Computed values

GeW2Se4S [P3m1] | r²SCAN | ΔH_f: -0.50 eV atom⁻¹
WCuRbCs2SeS4 [P2_1/m] | r²SCAN+rVV10 | G: 6 GPa | modulus of elasticity in tension: 16 GPa
orthorhombic-I ZrO2 [Pbca] | r²SCAN | ΔH_f: -3.74 eV atom⁻¹; vs measured: ZrO2 (baddeleyite, P21/c): formation enthalpy = -1100.6 kJ/mol
InN [P4/nmm] | r²SCAN+rVV10 | ΔH_f: 0.48 eV atom⁻¹; vs measured: InN (P63mc): formation enthalpy = -4.2 kcal/mol, or -0.0911 eV/atom (298 K)